According to r2SCAN, norsethite BaMg(CO₃)₂ (space group R3̄c) has a single-axis rms displacement u_rms (Ba, 298 K) of 0.104 Å, a single-axis rms displacement u_rms (Mg, 298 K) of 0.090 Å, a single-axis rms displacement u_rms (C, 298 K) of 0.094 Å and a single-axis rms displacement u_rms (O, 298 K) of 0.138 Å. At the r2SCAN level, PtIn (space group C2/m) shows an average self-force constant of Pt of 118 N/m and an average self-force constant of In of 122 N/m. According to r2SCAN+U and HSE06, MnScF7 (space group P21) (remark: signs depend on the cell's orientation) has a piezoelectric constant d34 of -0.9 pC/N and a piezoelectric constant d36 of -1.8 pC/N. According to r2SCAN, S-MgCuAl₂ has a single-axis rms displacement u_rms (Mg, 0 K) of 0.063 Å, a single-axis rms displacement u_rms (Cu, 0 K) of 0.043 Å and a single-axis rms displacement u_rms (Al, 0 K) of 0.053 Å. According to r2SCAN, Li2 Na1 O4 P1 (space group Pnma) (absolute temperature 300 K) has a median free path of the heat carriers of 21 nm, a κ-weighted median phonon speed of 3.9 km/s and a median heat-carrier lifetime of 5.9 ps. According to r2SCAN, Dy1 O2 Rb1 (space group R3̄m) has an average frequency weighted by the Rb partial VDOS of 99 cm⁻¹, an average frequency weighted by the Dy partial VDOS of 139 cm⁻¹ and an average frequency weighted by the O partial VDOS of 357 cm⁻¹. According to r2SCAN, ordered Ga₀.₇₅Al₀.₂₅P (space group P4̄3m) has a dE_g/dT at room temperature of -0.30 meV/K, a zero-point renormalization of the band gap of -68 meV, a total bandgap shift (zero-point + thermal) at room temperature of -126 meV, a ΔE_g (0 K → 300 K) of -58 meV and an average ion-clamped dielectric constant of 8.80. According to HSE06 with spin–orbit coupling, ReO3-type WO₃ has an undoped conductivity σ divided by scattering time τ at 900 K of 0.0027 ×10¹⁸ per Ω m s. According to r2SCAN and r2SCAN+rVV10, Rb2 Se2 Te1 (space group Cmc2₁) (remark: signs depend on the cell's orientation) has a r33 (electronic contribution) of 28.3 pm/V, a r51 (electronic contribution) of 25.8 pm/V, a r13 (electronic contribution) of 22.1 pm/V, a r42 (electronic contribution) of 1.19 pm/V and a r23 (electronic contribution) of 2.35 pm/V. At the r2SCAN level, Al3 Fe1 (space group P4₂/mnm) shows a dE_g/dT at room temperature of -0.18 meV/K, a zero-point renormalization of the band gap of -55 meV, a total bandgap shift (zero-point + thermal) at room temperature of -87 meV, a ΔE_g (0 K → 300 K) of -32 meV and an average ion-clamped dielectric constant of 21.20. At the r2SCAN with spin–orbit coupling level, electrons in Pb2PdBr6 (space group P21/c) (remark: The undoped crystal's own electrons and holes change the coefficient by 10 μV/K or more up to 10¹⁸ per cm³ at 900 K, and the second set's often at heavier doping and lower temperature too. Those values hang on the gap, and on giving electrons and holes the same relaxation time. r2SCAN usually makes a gap too narrow. HSE06 gives these bands a gap of 2.34 eV) shows a Seebeck coefficient S at T = 900 K and doping concentration 1e+18 cm⁻³ of -612 μV/K, a Seebeck coefficient S at T = 900 K and doping concentration 1e+19 cm⁻³ of -550 μV/K, a Seebeck coefficient S at T = 900 K and doping concentration 1e+20 cm⁻³ of -352 μV/K and a Seebeck coefficient S at T = 900 K and doping concentration 1e+21 cm⁻³ of -147 μV/K. According to r2SCAN with spin–orbit coupling, free carriers (electrons) in Ag1 F4 In1 (space group P2₁/c) has a (S²σ/τ)_max at room temperature of 2.9 ×10¹⁰ W/(m K² s), a (S²σ/τ)_max at T = 600 K of 8.0 ×10¹⁰ W/(m K² s) and a (S²σ/τ)_max at T = 900 K of 15 ×10¹⁰ W/(m K² s).